DFT results

ordered ZnSn$_{0.5}$Ge$_{0.5}$N$_2$ (Pmn2$_1$) / HSE06 / n-type Fermi surface complexity factor N$_v$*K* from HSE06: 1 / HSE06 electron effective mass along the lightest direction: 0.17 mₑ / largest principal electron effective mass (HSE06): 0.20 mₑ / smallest HSE06 direct gap between the first and second conduction bands near the band edge: 2.21 eV / assured N$_v$*K* for electrons (HSE06): 1 / assured m*$_{DOS}$,e (HSE06): 0.17 mₑ
ordered Mg$_{0.5}$Hg$_{0.5}$Te (I$\bar{4}$2d) / HSE06 / n-type Fermi surface complexity factor N$_v$*K* from HSE06: 0.9 / HSE06 electron effective mass along the lightest direction: 0.13 mₑ / largest principal electron effective mass (HSE06): 0.13 mₑ / smallest HSE06 direct gap between the first and second conduction bands near the band edge: 1.23 eV / assured N$_v$*K* for electrons (HSE06): 0.9 / assured m*$_{DOS}$,e (HSE06): 0.12 mₑ
Cd$_4$OS$_3$ (I$\bar{4}$2m) / HSE06 / n-type Fermi surface complexity factor N$_v$*K* from HSE06: 0.9 / HSE06 electron effective mass along the lightest direction: 0.16 mₑ / largest principal electron effective mass (HSE06): 0.17 mₑ / assured N$_v$*K* for electrons (HSE06): 0.9 / assured m*$_{DOS}$,e (HSE06): 0.16 mₑ / HSE06 minimum same-k energy spacing from the lowest conduction band to the next near the conduction band minimum (up to 5 eV): 3.07 eV